Computed values

Formula; Method; Remark; Result
Hg0.375Cd0.625S0.125Te0.875/Hg0.625Mg0.375Se0.3125Te0.6875 on CdTe(001); HSE06 with spin–orbit coupling; -; "electron barrier from the first layer into the second -0.060 eV; hole barrier from the first layer into the second 0.153 eV; theoretical first layer's gap 0.499 eV; theoretical second layer's gap 0.591 eV"
ZnO/MgZnO (18.75% Mg) interface grown on In0.25Al0.75N(10−10); HSE06 with spin–orbit coupling; -; "electron barrier from the first layer into the second 0.244 eV; theoretical first layer's gap 2.493 eV; theoretical second layer's gap 2.872 eV"
KSbO3/BiAlO3 on LSAT(001); a dielectric-dependent hybrid with spin–orbit coupling; this method failed a lab check: barrier for electrons; electron barrier from the first layer into the second 1.925 eV
InP/InGaAs (43.75% In) interface grown on InP(110); HSE06 with spin–orbit coupling; -; "electron barrier from the first layer into the second -0.323 eV; hole barrier from the first layer into the second -0.460 eV; theoretical first layer's gap 1.384 eV; theoretical second layer's gap 0.601 eV"
GaAsSb (68.75% Sb)/InGaAs (43.75% In) interface grown on InP(001); HSE06 with spin–orbit coupling; -; "electron barrier from the first layer into the second -0.564 eV; hole barrier from the first layer into the second 0.540 eV; theoretical first layer's gap 0.652 eV; theoretical second layer's gap 0.627 eV"
GaAs/HgZnSe (6.25% Hg) interface grown on GaAs(110); HSE06 with spin–orbit coupling; this method failed a lab check: barrier for electrons; electron barrier from the first layer into the second -0.035 eV
SrHfO3/LaScO3 interface grown on BaZr0.5Ti0.5O3(001); a dielectric-dependent hybrid with spin–orbit coupling; this method failed a lab check: barrier for electrons; electron barrier from the first layer into the second 0.197 eV
Hg0.5Zn0.25Mg0.25Se/ZnMgSe (31.25% Zn) interface grown on InP(110); HSE06 with spin–orbit coupling; -; "electron barrier from the first layer into the second 1.138 eV; hole barrier from the first layer into the second 0.732 eV; theoretical first layer's gap 1.097 eV; theoretical second layer's gap 2.967 eV"
GaAsP (18.75% P)/InAlP (12.5% In) interface grown on In0.125Al0.875P(001); HSE06 with spin–orbit coupling; -; "electron barrier from the first layer into the second -0.436 eV; hole barrier from the first layer into the second 1.001 eV; theoretical first layer's gap 1.637 eV; theoretical second layer's gap 2.202 eV"
Si0.65625Ge0.34375/Si on Si0.75Ge0.25(110); HSE06 with spin–orbit coupling; -; "electron barrier from the first layer into the second -0.175 eV; hole barrier from the first layer into the second 0.252 eV; theoretical first layer's gap 0.975 eV; theoretical second layer's gap 1.052 eV"
AlGaN (93.75% Al)/AlGaN (37.5% Al) interface grown on Al0.375Ga0.625N(0001); HSE06 with spin–orbit coupling; -; "electron barrier from the first layer into the second -0.812 eV; theoretical first layer's gap 5.132 eV; theoretical second layer's gap 4.030 eV"
In0.5Ga0.5As0.8125P0.1875/InAlP (93.75% In) interface grown on InP(001); HSE06 with spin–orbit coupling; -; "electron barrier from the first layer into the second 0.282 eV; hole barrier from the first layer into the second 0.412 eV; theoretical first layer's gap 0.789 eV; theoretical second layer's gap 1.483 eV"
In0.8125Ga0.1875As/Al0.8125Ga0.1875As0.25Sb0.75 on InAs(001); HSE06 with spin–orbit coupling; -; "electron barrier from the first layer into the second 1.219 eV; hole barrier from the first layer into the second -0.127 eV; theoretical first layer's gap 0.262 eV; theoretical second layer's gap 1.355 eV"
Al0.3125Ga0.6875Sb/In0.0625Al0.8125Ga0.125Sb on InAs0.625Sb0.375(001); HSE06 with spin–orbit coupling; -; "electron barrier from the first layer into the second 0.352 eV; hole barrier from the first layer into the second 0.271 eV; theoretical first layer's gap 0.691 eV; theoretical second layer's gap 1.314 eV"
InGaAs (87.5% In)/InAlSb (12.5% In) interface grown on GaSb(001); HSE06 with spin–orbit coupling; -; "electron barrier from the first layer into the second 1.386 eV; hole barrier from the first layer into the second -0.252 eV; theoretical first layer's gap 0.218 eV; theoretical second layer's gap 1.352 eV"
In0.4375Al0.4375Ga0.125As0.0625Sb0.9375/GaSb on GaSb(001); HSE06 with spin–orbit coupling; -; "electron barrier from the first layer into the second -0.257 eV; hole barrier from the first layer into the second -0.102 eV; theoretical first layer's gap 0.949 eV; theoretical second layer's gap 0.589 eV"
Si/Si0.46875Ge0.53125 on Si0.90625Ge0.09375(001); HSE06 with spin–orbit coupling; -; "electron barrier from the first layer into the second 0.244 eV; hole barrier from the first layer into the second -0.508 eV; theoretical first layer's gap 1.067 eV; theoretical second layer's gap 0.803 eV"
AlGaAs (81.25% Al)/InAlP (56.25% In) interface grown on GaAs(001); HSE06 with spin–orbit coupling; -; "electron barrier from the first layer into the second -0.004 eV; hole barrier from the first layer into the second 0.240 eV; theoretical first layer's gap 1.967 eV; theoretical second layer's gap 2.203 eV"
SiGe (18.75% Ge)/SiSn (3.125% Sn) interface grown on Si0.96875Sn0.03125(001); HSE06 with spin–orbit coupling; -; "electron barrier from the first layer into the second -0.075 eV; hole barrier from the first layer into the second 0.058 eV; theoretical first layer's gap 1.043 eV; theoretical second layer's gap 1.027 eV"
β-In0.25Ga1.75O3/β-Al0.25In0.5Ga1.25O3 on β-In0.25Ga1.75O3(−201); a dielectric-dependent hybrid with spin–orbit coupling; -; "electron barrier from the first layer into the second 0.087 eV; theoretical first layer's gap 4.757 eV; theoretical second layer's gap 4.630 eV"
ZnS0.375Se0.625/In0.0625Al0.9375As on GaAs(110); HSE06 with spin–orbit coupling; this method failed a lab check: barrier for electrons; electron barrier from the first layer into the second 0.233 eV
SiGe (50% Ge)/Ge interface grown on Si0.5Ge0.5(001); HSE06 with spin–orbit coupling; -; "electron barrier from the first layer into the second 0.238 eV; hole barrier from the first layer into the second -0.525 eV; theoretical first layer's gap 0.968 eV; theoretical second layer's gap 0.681 eV"
In0.8125Ga0.1875As0.3125P0.6875/InP on InP(001); HSE06 with spin–orbit coupling; -; "electron barrier from the first layer into the second 0.114 eV; hole barrier from the first layer into the second 0.173 eV; theoretical first layer's gap 1.097 eV; theoretical second layer's gap 1.384 eV"
InAlAs (43.75% In)/AlAsSb (50% Sb) interface grown on InP(001); HSE06 with spin–orbit coupling; -; "electron barrier from the first layer into the second 0.316 eV; hole barrier from the first layer into the second -0.278 eV; theoretical first layer's gap 1.528 eV; theoretical second layer's gap 1.566 eV"
InAlSb (6.25% In)/InGaSb (31.25% In) interface grown on InAs(001); HSE06 with spin–orbit coupling; -; "electron barrier from the first layer into the second -0.510 eV; hole barrier from the first layer into the second -0.493 eV; theoretical first layer's gap 1.366 eV; theoretical second layer's gap 0.362 eV"
β-(In0.125Ga0.875)2O3/β-Al0.25In0.25Ga1.5O3 interface grown on β-Ga2O3(001); a dielectric-dependent hybrid with spin–orbit coupling; -; "electron barrier from the first layer into the second 0.164 eV; theoretical first layer's gap 4.863 eV; theoretical second layer's gap 5.036 eV"
GaP0.375Sb0.625/In0.9375Ga0.0625As0.875P0.125 on In0.625Ga0.375As(001); HSE06 with spin–orbit coupling; -; "electron barrier from the first layer into the second -0.779 eV; hole barrier from the first layer into the second 0.349 eV; theoretical first layer's gap 0.893 eV; theoretical second layer's gap 0.463 eV"
Si0.875Sn0.125/Si0.4375Ge0.5625 on Si(001); HSE06 with spin–orbit coupling; -; "electron barrier from the first layer into the second 0.228 eV; hole barrier from the first layer into the second -0.094 eV; theoretical first layer's gap 0.600 eV; theoretical second layer's gap 0.733 eV"
GaAs/In0.4375Ga0.5625As0.4375P0.5625 interface grown on GaAs(001); HSE06 with spin–orbit coupling; -; "electron barrier from the first layer into the second -0.041 eV; hole barrier from the first layer into the second 0.176 eV; theoretical first layer's gap 1.304 eV; theoretical second layer's gap 1.439 eV"
LaScO3/BiScO3 on BiScO3(001); a dielectric-dependent hybrid with spin–orbit coupling; this method failed a lab check: barrier for electrons; electron barrier from the first layer into the second -1.819 eV
In0.3125Al0.6875As0.375Sb0.625/In0.125Al0.6875Ga0.1875Sb interface grown on GaSb(001); HSE06 with spin–orbit coupling; -; "electron barrier from the first layer into the second 0.211 eV; hole barrier from the first layer into the second -0.237 eV; theoretical first layer's gap 1.292 eV; theoretical second layer's gap 1.266 eV"
AlGaP (31.25% Al)/AlGaP (12.5% Al) interface grown on Al0.125Ga0.875P(110); HSE06 with spin–orbit coupling; -; "electron barrier from the first layer into the second 0.123 eV; hole barrier from the first layer into the second -0.107 eV; theoretical first layer's gap 2.219 eV; theoretical second layer's gap 2.235 eV"